DFT results

crystal; system; functional; remark; result
N adlayer on the mixed Al/Ru-terminated RuAl(110) surface; slab cell with a surface area of 1.01 nm²; r2SCAN+rVV10//rev-vdW-DF2; "not checked against measurements; lies above a mixture of thinner and denser layers in rev-vdW-DF2; the slab's lower magnetic state isn't used"; "average formation energy per adsorbate at a coverage of 8.9 nm⁻², relative to gas-phase N₂ -0.44 eV; average formation energy per adsorbate at a coverage of 9.9 nm⁻², relative to gas-phase N₂ -0.25 eV"
CH₃CH(CH₂)CH₃-covered Al/Cu-terminated θ-CuAl₂(101) surface; slab cell with a surface area of 1.41 nm²; optB88-vdW//rev-vdW-DF2; "not checked against measurements; the surface itself rearranges"; "average formation energy per adsorbate with respect to CH₄ and H₂ gases, 5.0 adsorbates/nm² 2.14 eV; average formation energy per adsorbate with respect to CH₄ and H₂ gases, 5.7 adsorbates/nm² 2.50 eV"
iridium (100) surface with adsorbed SiF; slab cell with a surface area of 1.19 nm²; optB88-vdW//rev-vdW-DF2; -; "ΔEf per adsorbate at θ = 0.8 nm⁻² (ref. HF(g), SiH₄(g), H₂(g)) -4.06 eV; ΔEf per adsorbate at θ = 5.0 nm⁻² (ref. HF(g), SiH₄(g), H₂(g)) -4.15 eV; ΔEf per adsorbate at θ = 7.6 nm⁻² (ref. HF(g), SiH₄(g), H₂(g)) -4.00 eV; ΔEf per adsorbate at θ = 8.4 nm⁻² (ref. HF(g), SiH₄(g), H₂(g)) -3.83 eV; ΔEf per adsorbate at θ = 10.1 nm⁻² (ref. HF(g), SiH₄(g), H₂(g)) -3.56 eV; ΔEf per adsorbate at θ = 10.9 nm⁻² (ref. HF(g), SiH₄(g), H₂(g)) -3.36 eV"
rhodium (100) surface with adsorbed CN; slab cell with a surface area of 1.16 nm²; optB88-vdW//rev-vdW-DF2; -; "ΔEf per adsorbate at θ = 0.9 nm⁻² (ref. CH₄(g), NH₃(g), H₂(g)) 1.44 eV; ΔEf per adsorbate at θ = 3.4 nm⁻² (ref. CH₄(g), NH₃(g), H₂(g)) 1.50 eV; ΔEf per adsorbate at θ = 5.2 nm⁻² (ref. CH₄(g), NH₃(g), H₂(g)) 1.60 eV; ΔEf per adsorbate at θ = 6.9 nm⁻² (ref. CH₄(g), NH₃(g), H₂(g)) 1.72 eV; ΔEf per adsorbate at θ = 8.6 nm⁻² (ref. CH₄(g), NH₃(g), H₂(g)) 2.14 eV; ΔEf per adsorbate at θ = 10.3 nm⁻² (ref. CH₄(g), NH₃(g), H₂(g)) 2.42 eV"